Mo(NH3)I2 on Mo/N-terminated β-Mo2N(001) by rev-vdW-DF2 (remark: some starts fell apart, so it may be short-lived) -> d_min(Mo–N), adsorbate Mo to surface N 2.11 angstrom, shortest bond between an Mo atom of the adsorbate and an Mo atom of the surface 2.25 angstrom, d_min(I–Mo), adsorbate I to surface Mo 2.88 angstrom, Mo–I bond distance in the adsorbate 2.88 angstrom, Mo–N bond distance in the adsorbate 2.29 angstrom, N–H bond distance in the adsorbate 1.03 angstrom